When a Na-for-Ir substitution in IrNb in P4/mmm, No. 123 (on 1 of 16 sublattice sites) is calculated with r2SCAN+SOC, the density of states within about 0.4 eV of the Fermi energy is 0.727 states/eV per atom.

We ran PBEsol on CrPt12Sn3 in P4/mmm, No. 123 and found that its density of states within about 0.4 eV of the Fermi energy is 0.658 states/eV per atom, its degree of spin polarisation around E_F is 40.87 % and its max. atomic spin moment m_s is 2.802 μB.

We ran rVV10 on a neutral Se vacancy defect (site 6 of 7) in ordered TiPtSe3.5Te0.5 in Pm, No. 6 (cell size N_atoms = 24) and found that its density of states within about 0.4 eV of the Fermi energy is 0.516 states/eV per atom.

When a Hg-for-Al substitution (site 3 of 4) in Al4AsGa4N7 in Cm, No. 8 (with 12.5% mercury) is calculated with MS-B86bl, the density of states within about 0.4 eV of the Fermi energy is 0.028 states/eV per atom.